Computed values

Crystal	System	Functional	Length of the shortest adsorbate-to-surface O-Ni bond [Å]
atomic O adsorbed on bare Ni(111)	coverage 1.20 per nm²	r2SCAN+rVV10	1.82